First-principles data

PBEsol run on Zr8In4GaSn3 (I4/mmm), on the lattice of Zr8In4Al3Ga finished: near-Fermi-level density of states (DOS, window half-width ≈ 0.4 eV) = 0.566 states/eV per atom
mBEEF run on Sc₄Ni₆SnGe₃ (Pm, #6), at 4.5 GPa finished: near-Fermi-level density of states (DOS, window half-width ≈ 0.4 eV) = 0.612 states/eV per atom
HSE06 run on ZrNbAg₁₂Sb₂ (I4/mmm, #139), in the ZrNbPd₁₂Sb₂ lattice finished: near-Fermi-level density of states (DOS, window half-width ≈ 0.4 eV) = 0.429 states/eV per atom
MS-B86bl run on RuCo₂Ni₂Si₁₀ (R3m, #160), at 6 GPa finished: near-Fermi-level density of states (DOS, window half-width ≈ 0.4 eV) = 0.253 states/eV per atom
BLYP run on Ta₃Co₄Ge₂Si₂ (Immm, #71) finished: near-Fermi-level density of states (DOS, window half-width ≈ 0.4 eV) = 0.541 states/eV per atom
MS-B86bl run on HfCuGa (Pnma), on the lattice of HfCuSi finished: near-Fermi-level density of states (DOS, window half-width ≈ 0.4 eV) = 0.544 states/eV per atom
BEEF-vdW run on C₄N₅S₃ (P1̄, #2), at 1.5 GPa finished: near-Fermi-level density of states (DOS, window half-width ≈ 0.4 eV) = 0.173 states/eV per atom
r²SCAN run on KRuO₃ (Pm3̄m, #221) finished: near-Fermi-level density of states (DOS, window half-width ≈ 0.4 eV) = 0.727 states/eV per atom